## Nb-Pt compound NbPt₂ (#71)
r2SCAN, from the Fermi surface results
mean plasma energy ħω_p: 6.33 eV